Simulation summary

a Si dangling bond (backed by two Si and one O) near the interface of SiO2 on Si(001) (model 3) (0.8 Å deep in Si, measured from interface 2) was studied in hybrid DFT (HSE06) (remark: one site in one model; one charge is only metastable; this method failed its lab check), where its vertical charge transition level above the Si VBM (charge -1 → 0) equals 0.90 eV, its reorganisation energy released in charge state 0 after vertical charge transition from -1 equals 0.39 eV and its configuration-coordinate difference ΔQ between the 0 and -1 charge states equals 6.1 amu^½ Å.